Computed values

Within TASK, O vacancy in the vicinity of the a-Al$_{2}$O$_{3}$/a-HfO$_{2}$ interface (4.1 Å deep in the a-HfO$_{2}$ layer measured from interface 2, bonded to 3 Hf) (remark: one site in one model; shallow levels aren't counted; a lower structure may be missing) is found to have a stable charge state at the VBM of amorphous HfO$_{2}$ of 2 e and a defect charge state with the Fermi level at the conduction band edge of amorphous HfO$_{2}$ of 0.00 e. Within DFT (r2SCAN), interstitial-type H defect near the boundary of non-crystalline HfO$_{2}$ on non-crystalline SiO$_{2}$ (distance to interface 1 = 3.8 Å, in a-HfO$_{2}$, CN(O) = 1 at q = +1, CN(Hf) = 3 at q = -1) (remark: one site in one model; shallow levels aren't counted) is found to have a stable charge state at the VBM of amorphous HfO$_{2}$ of 1 e and a defect charge state with the Fermi level at the conduction band edge of amorphous HfO$_{2}$ of -1 e.